Computed values

We ran DFT-HSE06 on Al6Au3Co (P3m1, no. 156) and found that its density of states N(E) averaged over approximately E_F ± 0.2 eV is 0.151 states/eV per atom.

When CaSb2Zn2 (Amm2, no. 38) is calculated with DFT-HSE06, the density of states N(E) averaged over approximately E_F ± 0.4 eV is 0.060 states/eV per atom.

When the Sb(Au) defect in A15 AuTa3 (sublattice concentration 1/16) is calculated with DFT-PBEsol, the density of states N(E) averaged over approximately E_F ± 0.4 eV is 1.069 states/eV per atom.

When the (101) surface of YV2Al4 (I4/mmm) (8.2 Å film) is calculated with DFT-r2SCAN, the density of states N(E) averaged over approximately E_F ± 0.2 eV is 0.802 states/eV per atom.

When a neutral Sn vacancy (site 1 of 3) in SnSi3 (Pm) (24-atom cell, Si-rich) is calculated with DFT-PBEsol, the defect formation enthalpy ΔH_f is 1.13 eV.

When Sn substituting for P (site 1 of 5) in Ga5AlP5As (P3m1) (1 in 15) is calculated with DFT-HSE06 (remark: doubtful: it includes the strain energy of another functional's geometry), the substitution energy E_sub is 2.41 eV.

When BaH4O4P2 (Ccce, no. 68) is calculated with rVV10, the calculated largest E_g near the Fermi energy is 4.741 eV and the calculated gap between the highest occupied and lowest unoccupied levels is 4.741 eV.

When O6Ti2W(10-10) (P-31m, no. 162) (17.2-Å-thick slab) is calculated with DFT-r2SCAN, the calculated band gap is 0.00 eV.

We ran DFT-r2SCAN on BCo6Ge2 (P-62m, no. 189) and found that its net spin moment is 0.82 μB/atom.

When FeS6Ta2 (C2/m, no. 12) is calculated with DFT-r2SCAN (remark: doubtful: it includes the strain energy of another functional's geometry), the E_form is -0.96 eV/atom.

We ran HISS+SOC on the (10-10) surface of TaIrCo (P63/mmc) (11.0 Å film) and found that its work function Φ is 3.57 eV.

We ran DFT-PBEsol on Al2CoIrO8 (Immm, no. 71) (remark: doubtful) and found that its E_form is -1.74 eV/atom.

We ran HSE06+D3 on Br7ILi2Y2 (Cm, no. 8) and found that its mean bond length at the I site for 3-fold coordination is 2.943 Å and its mean bond length at the Br site for 3-fold coordination is 2.798 Å.

When a neutral C-on-Mo antisite in Ta2MoSi2C5 (P3m1) (40-atom cell, from the pure elements) is calculated with DFT-r2SCAN, the defect formation enthalpy ΔH_f is 2.54 eV.

We ran DFT-HSE06 on the Te(S) defect (site 2 of 3) in a sheet of HfPt2S3Se3 (sublattice concentration 1/9) and found that its ionization energy is 5.98 eV.

We ran DFT-PBEsol on Cs2ZnSnTe3Se (Cm) and found that its electron effective mass m* is 0.42 m_e.

We ran DFT-HSE06 on ORbTl(110) (C2/m, no. 12) (10.6-Å-thick slab) and found that its electron affinity is 1.10 eV.

When the (10-10) surface of Cs2InBiI6 (R-3) (5.1 Å film) is calculated with DFT-HSE06, the mean nearest-neighbour (NN) spacing is 3.132 Å, the z_max − z_min of the slab's atomic positions is 4.505 Å and the closest atom–atom distance is 2.871 Å.

We ran BEEF-vdW on the Fe(Cr) defect in Cr4MoPt (F-43m, no. 216) (sublattice concentration 1/16) and found that its density of states N(E) averaged over approximately E_F ± 0.4 eV is 1.000 states/eV per atom.

We ran DFT-r2SCAN on Pb4SSnTe4(010) (Cm, no. 8) (6.9-Å-thick slab) and found that its ionization energy is 4.41 eV.

We ran r2SCAN+SOC on Sb2ScY (R-3m, no. 166) and found that its density of states N(E) averaged over approximately E_F ± 0.4 eV is 0.145 states/eV per atom.

We ran HSEsol on Ca2PdH4 (I4/mmm) and found that its calculated minimum vertical band gap is 1.234 eV.

We ran DFT (LDA) on PdPt3(0001) (P6_3/mmc, no. 194) (7.0-Å-thick slab) and found that its work function Φ is 6.11 eV.

We ran SevenNet-0 (machine-learned potential) on a neutral Sc vacancy (next to 12 Al, 1 Hf and 3 Sc) in Sc3HfAl8 (P3m1) (36-atom cell, from the pure elements) and found that its defect formation enthalpy ΔH_f is 2.58 eV.

We ran MACE-MPA-0 (machine-learned potential) on LaPd2Sc(110) (P4/mmm, no. 123) (11.9-Å-thick slab) and found that its surface energy is 0.74 J/m^2.

When Cs2LiMnO4 (Cmc21) is calculated with HISS, the calculated largest E_g near the Fermi energy is 4.519 eV, the calculated gap between the highest occupied and lowest unoccupied levels is 4.519 eV and the maximum atom-resolved spin moment is 1.690 μB.

We ran DFT-r2SCAN on CrS3Th(001) (Pnma, no. 62) (5.8-Å-thick slab) (remark: not the ground state) and found that its surface energy is 0.68 J/m^2.

When a neutral S vacancy (next to 1 Ca and 5 Sr) in Sr4CaS5 (I4/mmm) (30-atom cell, from the pure elements) is calculated with DFT-PBEsol, the defect formation enthalpy ΔH_f is 4.81 eV.

When Ba2LaO3(001) (Immm, no. 71) (11.5-Å-thick slab) is calculated with DFT-r2SCAN, the surface energy is 0.46 J/m^2.

When the neutral Ga(Al) defect (next to 4 N) in Al2Ga4N5P (Cm, no. 8) (36 atoms per supercell, pure elements as reference) is calculated with MACE-MPA-0 (machine-learned potential), the defect formation enthalpy ΔH_f is 1.77 eV.

When Hf4CN (Cmmm) is calculated with r2SCAN-L, the density of states N(E) averaged over approximately E_F ± 0.2 eV is 0.433 states/eV per atom.

When PtSrZn(100) (P4/nmm, no. 129) (8.7-Å-thick slab) is calculated with DFT-HSE06 (remark: doubtful), the density of states N(E) averaged over approximately E_F ± 0.2 eV is 0.331 states/eV per atom.